r2SCAN gives SmTeBr (Pnma) an average volume per atom of 28.5 Å^3/atom.